r2SCAN meta-GGA predicts that the (001) surface of Ga3Co2La3 (C2/m) (nonmagnetic calculation) has a work function of 3.00 eV.